Within LAK on r2SCAN geometries, a Ga atom (bonded to 4 O; 3.74 Å from the defect) at interstitial H (charge -1; as a hydroxyl; nearest metals Ga at 2.6 Å, Ga at 2.6 Å, Zn at 3.1 Å, Zn at 3.1 Å and Zn at 3.2 Å) in amorphous InGaZnO4 generated with a cooling rate of 3 K/ps (remark: such values missed their lab check; a learned potential made the glass; metals trap two of the electrons, and in HSE06 such forms are almost never as stable as charge +1; includes a lasting rearrangement of the glass) is found to have a quadrupole coupling C_Q of ⁷¹Ga of 11.9 MHz.